Formula	Space group	Functional	Cell volume per atom [Å³/atom]
chalcopyrite ZnGeSb<sub>2</sub>	#122	HISS	28
Sr<sub>2</sub>Pd<sub>2</sub>In<sub>3</sub>	#12	r2SCAN meta-GGA	25